Computed values

Formula, Space group, Case, Theory, Remark, Result
clean rutile SnO2(110), -, "ordered monolayer of the phosphonic acid C6H6F9O3P (R-PO(OH)2 → RPO3H* + H*, R = 1H,1H,2H,2H-perfluorohexyl, H* on a surface anion)", BEEF-vdW on rev-vdW-DF2 geometries, "not checked against measurements; sensitive to the slab's thickness; a small difference, which magnifies errors; at one density or more, a proton has passed between the heads, so the equation gives their average form; at one density or more, protons moved, so the layer isn't quite the equation's product", "reaction energy ΔEr per molecule inserted into the monolayer (from 2.33 to 3.11 molecules/nm², negative if downhill) -1.7 eV"
a single Cu adatom on Al(111) with Mg in a quarter of its top layer, -, -, transition-state theory on r²SCAN+rVV10, not checked against measurements; the added element's arrangement is assumed, "rate constant k_hop(25 °C) per path, easiest direction 13 s⁻¹; rate constant k_hop(100 °C) per path, easiest direction 2500 s⁻¹; rate constant k_hop(250 °C) per path, easiest direction 1.1e+06 s⁻¹; rate constant k_hop(400 °C) per path, easiest direction 3.1e+07 s⁻¹"
unmodified nickel (111), -, "ordered monolayer of the carboxylic acid C3H6O2 (R-COOH → RCOO* + ½ H2, R = ethyl)", r²SCAN+rVV10 on rev-vdW-DF2 geometries, "not checked against measurements; a small difference, which magnifies errors", "reaction energy ΔEr per molecule inserted into the monolayer (from 3.85 to 4.81 molecules/nm², negative if downhill) -1.4 eV; reaction energy ΔEr per molecule inserted into the monolayer (from 4.81 to 5.50 molecules/nm², negative if downhill) -1.0 eV"
the reaction Rh(acac)(cod)* + O* → Rh(acac)* + cyclo[CH(O)CH2CH2CHCHCH2CH2CH]* on Rh(211), -, "acac: acetylacetonate, cod: 1,5-cyclooctadiene", RPBE//rev-vdW-DF2, this method puts whole depositions too far uphill, ΔE_rxn (species adsorbed separately) 0.00 eV
HfO2, -, "recoiling Hf atom, monoclinic baddeleyite structure, axes a < b < c, β = 99°, bonded to 7 O, 192-atom cell at 0 K, kicked about 3° off [010], 38° from pointing at a bonded neighbour, on a line that passes 1.3 Å from the O atom 1.6 Å ahead", r²SCAN molecular dynamics, this method missed its lab check in oxides; there may be one vacancy fewer, threshold displacement energy for Frenkel pair formation (not necessarily involving the struck atom) 41.0 eV
a-Ga-Zn-O (cation ratio Ga:Zn = 1:2), -, "O atom (bonded to 1 Ga and 3 Zn; 2.78 Å from the defect) at an O vacancy with one H 3.8 Å away (charge -1; as H on metal; the missing O was bonded to 2 Ga and 1 Zn; the metals nearest to the vacant site are Zn at 1.7 Å, Ga at 1.8 Å, Zn at 2.1 Å, Zn at 2.4 Å and Zn at 2.8 Å)", r2SCAN, "such values missed their lab check; a learned potential made the glass; metals trap two of the electrons, and in HSE06 such forms are almost never as stable as charge +1", electric quadrupole coupling constant C_Q of the O-17 nucleus -1.72 MHz; asymmetry ηQ of the quadrupole coupling tensor 0.43
β-Ga2O3, #12, "magnesium–indium complex (MgGa–InGa), charge +1, spin 1, on the Ga site with 6 O at a mean 2.00 Å and the Ga site with 6 O at a mean 2.00 Å, about C1 symmetry, nucleus: O with 2 Ga at 1.91 to 2.10 Å and 1 Mg at 2.12 Å, 3.17 Å from the atom with the most spin", PBEsol on HSE06 geometries, -, ¹⁷O isotropic hyperfine coupling constant -11.6 MHz; anisotropic part b of the ¹⁷O hyperfine interaction (A∥ = a_iso + 2b) -40.8 MHz; CQ(¹⁷O) -7.04 MHz; site spin magnetisation (Voronoi-cell integration) 0.560 electrons
4H-SiC, -, "phosphorus–magnesium complex (PSi–MgSi), 4H polytype, charge 0, spin 1/2, on the quasi-cubic site of Si and the quasi-cubic site of Si, about C1 symmetry, nucleus: Si with 4 C at 1.85 to 1.91 Å, 1.85 Å from the atom with the most spin", PBEsol on HSE06 geometries, the isotropic part lacks core polarization, ²⁹Si isotropic hyperfine coupling constant 17.3 MHz; A_dip(²⁹Si) (A∥ = A_iso + 2A_dip) 0.22 MHz
"MeOH adsorbed on bare Si(111), with adatoms and rest atoms (2×2)", -, "coverage 0.65 per nm², intact", RPBE-D3//r²SCAN+rVV10, the same calculation in r2SCAN+rVV10 missed its lab check, adsorption energy (negative if bound) -0.31 eV
(101) surface of α-cristobalite SiO2 with 4.9 Q³ silanols/nm², -, "band of the bend of CH bonded to two C and Hf (mixed with the C-C stretch of CH bonded to two C and Hf; the highest in wavenumber of 5 such; 2 modes per cell) at the reacting site after the step O-Hf(C5H5)(NMe2)(OH)* + H2O → O-Hf(C5H5)(OH)2* + HNMe2 (earlier: HfCp(NMe2)3 binds at O-H and loses NMe2 as HNMe2, then H2O replaces the grafted group's NMe2 with OH, releasing HNMe2), 1.6 nm² cell", PBEsol, "not checked against measurements; the product may have lower forms; rough, from few k-points", "infrared intensity per cell, sum of the two in-plane polarizations 4.1 km/mol"
InGaZnO4 in the amorphous phase, -, "Ga atom (neighbours O at 1.91, 1.93, 2.05, 2.07 and 2.13 Å; H at 1.62 Å; nearest metal In at 2.97 Å; 1.62 Å from the defect) at an O vacancy with one H 3.5 Å away (charge -1; as H on metal; the missing O was bonded to 3 In and 1 Ga; the metals nearest to the vacant site are In at 1.6 Å, In at 1.8 Å, In at 2.2 Å, Zn at 3.5 Å and Ga at 3.6 Å)", r²SCAN ΔSCF, "not checked against measurements; a learned potential made the glass; metals trap two of the electrons, and in HSE06 such forms are almost never as stable as charge +1; without the cell's charged background, about 0.2 eV higher per unit of positive charge", Ga 2p binding energy relative to the average for gallium in the defect-free film -0.41 eV
hydroxylated α-Al2O3(0001) surface with 5.1 terminal and 5.1 bridging OH groups per nm², -, "C atom (bonded to H and 2 C; one of 3 alike) of intact adsorbed pyridine, coverage 0.73 per nm²", HSE06 ΔSCF on r²SCAN+rVV10 geometries, a bond of the surface opens, "EB(C 1s) (adsorbate-free surface E_vac = 0, calibrated to one experimental line) 291.49 eV"
a shorted capacitor of polar (Pca21) Hf0.5Zr0.5O2 (001) between Ti-ended TiN(111) electrodes, -, "8 cation planes thick, ordered alloy, rock-salt TiN strained to fit the film, abrupt single-domain model, polarization counted from cubic fluorite, with 1/2 H added for each outermost cation at its top interface, at the bottom electrode", PBEsol with a finer k-mesh on r²SCAN+rVV10 geometries, the same calculation in r2SCAN+rVV10 missed its lab check; includes any change in the interface's bonding, ferroelectric modulation of the electron barrier height (polarisation away from minus towards the electrode) 0.49 eV
hydroxylated m-ZrO2(-111) with 4.5 bridging OH/nm², -, "band of the rock of CH3 bonded to Si (mixed with the antisymmetric Si-C stretch of CH3 bonded to Si; the lower in wavenumber of 2 such; 2 modes per cell) at the reacting site after the step O-H* + SiMe3(NMe2) → O-SiMe3* + HNMe2, 1.3 nm² cell", PBEsol, "not checked against measurements; the product may have lower forms; rough, from few k-points", "infrared intensity per cell, sum of the two in-plane polarizations 120 km/mol"
wurtzite AlN, #186, "substitutional rhenium impurity at the aluminum site (ReAl), charge +3, spin 1/2, about Cs symmetry, nucleus: Al with 4 N at 1.84 to 2.06 Å, 3.12 Å from the atom with the most spin, mean of 2 alike", r²SCAN on HSE06 geometries, the isotropic part lacks core polarization, ²⁷Al Fermi contact coupling A_iso 7.62 MHz; ²⁷Al anisotropic hyperfine constant b (A∥ = a + 2b) 0.83 MHz
GeS2 glass, -, "one Kr atom, at one cell's bottleneck, centred 2.36 Å from the nearest atom of the undisturbed glass, closest contact Kr to S 3.19 Å", r²SCAN on r²SCAN+rVV10 geometries, not checked against measurements; a learned potential made the glass; what the saddle joins is unconfirmed; the barrier is only a lower bound for its path, "activation energy for permeation, from the gas phase to the top of the easiest path through the glass 1.07 eV; diffusion activation energy ED (maximum along the most favourable pathway through the glass, measured from the most stable site) 1.02 eV"
BAs, #216, "in uniaxial strain normal to (110), lateral lattice held", r2SCAN, -, strain energy at 18% tensile strain 309.3 meV per atom; strain energy at 21% tensile strain 393.0 meV per atom; strain energy at 24% tensile strain 479.0 meV per atom; strain energy at 27% tensile strain 565.3 meV per atom; strain energy at 30% tensile strain 650.0 meV per atom
zirconium boride ZrB2, #191, "V_Zr–C complex, C next to 3 B, host B displaced off the lattice sites", PBEsol on rescaled r²SCAN geometries, not checked against measurements, "vacancy trapping energy of interstitial carbon neglecting zero-point energy (positive when trapping is favorable) 1.77 eV; energy released when the vacancy captures an interstitial C atom (positive if exothermic, with r²SCAN zero-point correction) 1.82 eV"
SiO2 on Si0.75Ge0.25(110) strained to Si, -, "Si dangling bond (backed by three Si, a centre of the Pb family) near the interface, 0.9 Å into the Si0.75Ge0.25 from interface 1, total charge 0, reaction: Si• + H2S → Si-SH + H", HSE06, "one path at one site in one model; the bonds that change differ from those named; the released atom ends up bonded, not free; not checked against measurements", relative energy of the transition state (zero: separated neutral dangling bond and H2S gas molecule) 1.20 eV
hydroxylated anatase TiO2(001) slab with 4.7 terminally bound OH per nm² of surface, -, "Mo atom (in ClMoO2; bonded to 2 O and Cl, and to 2 O of the surface) of the adsorbed product of the step O-H* + MoO2Cl2 → O-MoO2Cl* + HCl, coverage 0.78 per nm²", r²SCAN+rVV10, the real surface's full reconstruction is left out; the product may have lower forms, vertical position with respect to the top non-H surface atom prior to adsorption 0.7 Å
tetragonal (P4mm) PbZr0.5Ti0.5O3(001) sandwiched between short-circuited Au(001) electrodes, -, "16 cation planes thick, ending in (Zr,Ti)O2 below and PbO above, ordered alloy, fcc Au strained to fit the film, abrupt single-domain model, polarized toward the top interface, planes counted from the interface that the polarization points away from", r²SCAN+rVV10, not checked against measurements, local cation–anion polar displacement normal to the interface at cation plane 13 0.32 Å; local cation–anion polar displacement normal to the interface at cation plane 14 0.40 Å; local cation–anion polar displacement normal to the interface at cation plane 15 0.32 Å; local cation–anion polar displacement normal to the interface at cation plane 16 0.51 Å
gaseous MoCl5(py)⁻, -, "triplet, anion of: pentachloro(pyridine)molybdenum", PBE0-D3(BJ)//ωB97X-D3(BJ), "the singlet is spin-contaminated, so the true gap is probably about twice this", E(singlet) − E(triplet) 0.36 eV
the reaction Mo(CH2CHCH2)Cp(CO)2* → Mo(CH2CCH2)Cp(CO)2* + H* on Mo(111), -, -, optB88-vdW//rev-vdW-DF2, this method puts whole depositions too far uphill, ΔE_rxn (species adsorbed separately) -0.52 eV
hexagonal BN, -, "silicon–boron complex (SiB–BN), at the measured lattice, charge 0, spin 1/2, about Cs symmetry, nucleus: N with 2 B at 1.43 to 1.45 Å and 1 Si at 1.66 Å, 3.01 Å from the atom with the most spin, mean of 2 alike", HSE06, -, ¹⁴N A-tensor eigenvalue of smallest magnitude -0.24 MHz; principal component of A(¹⁴N) with the second-largest magnitude -0.49 MHz; A(¹⁴N) principal value (largest in magnitude) 1.92 MHz; core contribution to A_iso(¹⁴N) -0.49 MHz
a single W adatom on Cu(111) with Pt in a quarter of its top layer, -, -, transition-state theory on PBEsol with r²SCAN+rVV10's prefactor, "not checked against measurements; the adatom is metastable, as it's lower once it enters or rearranges the surface; the added element's arrangement is assumed; only a scale, as the barrier is under 3 kT", "rate constant k_hop(250 °C) per path, easiest direction 7.9e+10 s⁻¹; rate constant k_hop(400 °C) per path, easiest direction 1.5e+11 s⁻¹"
H3PO4-promoted Si–O bond cleavage by water in the zirconium silicate cluster SiF3-OZr(OH)3 in aqueous solution, -, "3 further explicit waters, etchant at 1 mol/L, associative path", r²SCAN-D4/SMD//B3LYP-D4, "this method missed its lab check; the change with temperature is unreliable; the metal has fewer neighbors than in many solids, so may react far more easily than its film; the metal may hold too few waters; forms with a further bridge, which can be much lower, were left out", lg(k/s⁻¹) per bond from Eyring theory at 80 °C and c(etchant) = 1 mol/L 7.5; lg(k/s⁻¹) per bond from Eyring theory at 160 °C and c(etchant) = 1 mol/L 8.5
"Ge(GeH3)2(OH)-GeH3/H2O etch reaction (germanium cluster model, Ge-Ge bond breaking, NH3-assisted, aqueous)", -, "3 further explicit waters, etchant at 1 mol/L, associative path", PBE0-D3(BJ)/SMD//B3LYP-D4, this method missed its lab check; ωB97M-V's barriers for Ge and SiGe are far above those from measured etch rates, ΔG‡ at 25 °C (maximum rise in G from the reactants or any prior minimum) 108.9 kJ mol⁻¹; lg(k/s⁻¹) per bond from Eyring theory at 25 °C and c(etchant) = 1 mol/L -6.3
a-In-Ga-O (cation ratio In:Ga = 1:5), -, "Ga atom (bonded to 5 O at 1.90 to 2.04 Å), defect-free, quenched sample 7", LAK on r²SCAN geometries, such values missed their lab check; a learned potential made the glass, ⁷¹Ga quadrupole coupling constant (C_Q) 22.3 MHz
HfZrO4, Pc, "F on O's site next to Ti on Hf's site, polar orthorhombic phase, Hf and Zr in alternate (001) planes, charge -1, spin 1, on the O site with 2 Hf and 1 Zr at a mean 2.11 Å, about C1 symmetry, nucleus: Hf with 7 O at 2.06 to 2.29 Å, 3.5 Å from the atom with the most spin", DD-PBE0 on HSE06 geometries, -, site spin magnetisation (Voronoi-cell integration) 0.004 electrons
amorphous phase of In-Ga-Zn-O with 1:4:1 cation stoichiometry, -, "Ga atom (bonded to 4 O at 1.84 to 1.92 Å), defect-free, quenched sample 5", LAK on r²SCAN geometries, such values missed their lab check; a learned potential made the glass, ⁷¹Ga quadrupole coupling constant (C_Q) 23.1 MHz
amorphous In-Ga-Zn oxide (In:Ga:Zn = 2:1:3), -, "O atom (bonded to 3 In and 1 Zn; 2.82 Å from the defect) at interstitial H (charge -1; as H on metal; nearest metals In at 1.8 Å, Zn at 2.4 Å, Zn at 2.5 Å, In at 2.8 Å and Zn at 3.0 Å)", HSE06 on r²SCAN geometries, such values missed their lab check; a learned potential made the glass; usually not the lowest form at this charge, electric quadrupole coupling constant C_Q of the O-17 nucleus 2.26 MHz
cubic Y2O3, #206, "germanium–aluminum complex (GeY–AlY), charge 0, spin 1/2, on the Y site with 6 O at a mean 2.28 Å and the Y site with 6 O at a mean 2.28 Å, about C1 symmetry, nucleus: O with 1 Ge at 1.86 Å and 3 Y at 2.36 to 2.47 Å, 1.86 Å from the atom with the most spin", HSE06, this charge is never the stable one, ¹⁷O isotropic hyperfine coupling constant -34.3 MHz; anisotropic part b of the ¹⁷O hyperfine interaction (A∥ = a_iso + 2b) -10.2 MHz; CQ(¹⁷O) -4.92 MHz; asymmetry of the EFG tensor 0.15; site spin magnetisation (Voronoi-cell integration) 0.062 electrons; spin-up minus spin-down s occupation in the atom's PAW sphere 0.004 electrons